DFT results

r2SCAN+U and HSE06 run on WNiDyNaO₆ [P2₁] finished: highest longitudinal-optic (LO) polar mode frequency = 892 cm^-1